* NbTe₄Br (P-1), wavelength: 355, thickness: 2000, diameter: 50, bias: 3, gap: HSE06, bands: semilocal: HSE06, with r2SCAN's spin-orbit correction calculated energy gap of the photodiode's absorbing layer 0.78 eV
* BaY₂Si₃O₁₀ (P2₁/m): HSE06, with r2SCAN's spin-orbit correction calculated energy gap of the photodiode's absorbing layer 6.67 eV
* MgTe (F-43m): HSE06, with r2SCAN's spin-orbit correction calculated energy gap of the photodiode's absorbing layer 3.07 eV
* Y₃Si₆N₁₁ (P4bm), wavelength: 193, thickness: 2000, diameter: 50, bias: 3, gap: HSE06, bands: semilocal, electron mobility: 20: HSE06, with r2SCAN's spin-orbit correction (remark: with an input set by hand) calculated energy gap of the photodiode's absorbing layer 4.31 eV
* SrLa₂BeO₅ (Pna2₁): HSE06, with r2SCAN's spin-orbit correction calculated energy gap of the photodiode's absorbing layer 5.53 eV
* LiAgGeF₆ (P-31c), wavelength: 193, thickness: 2000, diameter: 50, bias: 3, gap: HSE06, bands: semilocal, hole mobility: 0.68: HSE06, with r2SCAN's spin-orbit correction (remark: with an input set by hand) calculated energy gap of the photodiode's absorbing layer 4.53 eV
* ZrGeTe4 (Cmc21), wavelength: 620, thickness: 100, diameter: 5, bias: 1.2, gap: HSE06, bands: hse06: HSE06, with r2SCAN's spin-orbit correction calculated energy gap of the photodiode's absorbing layer 0.65 eV
* sapphire (Al₂O₃), wavelength: 193, thickness: 2000, diameter: 80, bias: 5, gap: HSE06, bands: semilocal, hole mobility: 3: HSE06, without spin-orbit coupling (remark: with an input set by hand) calculated energy gap of the photodiode's absorbing layer 8.10 eV
* ZrSeS (P3m1): HSE06, with r2SCAN's spin-orbit correction calculated energy gap of the photodiode's absorbing layer 1.20 eV
* FeSbSe (P2₁/c): HSE06, with r2SCAN's spin-orbit correction calculated energy gap of the photodiode's absorbing layer 1.18 eV
* β-K2SO4-type Ba₂SiO₄: HSE06, with r2SCAN's spin-orbit correction calculated energy gap of the photodiode's absorbing layer 6.42 eV
* beta-MgMoO4 (C2/m): HSE06, with r2SCAN's spin-orbit correction calculated energy gap of the photodiode's absorbing layer 5.20 eV
* MgZn4Te5 (I-4), wavelength: 213, thickness: 1200, diameter: 40, bias: 3, gap: HSE06, bands: semilocal: HSE06, with r2SCAN's spin-orbit correction calculated energy gap of the photodiode's absorbing layer 2.15 eV
* InSbSe (Pm): HSE06, with r2SCAN's spin-orbit correction calculated energy gap of the photodiode's absorbing layer 1.31 eV
* Ge₄SiTe₆ (Cc): HSE06, with r2SCAN's spin-orbit correction calculated energy gap of the photodiode's absorbing layer 0.93 eV
* Ag₂GeTe₂S (Cmc2₁): HSE06, with r2SCAN's spin-orbit correction calculated energy gap of the photodiode's absorbing layer 0.65 eV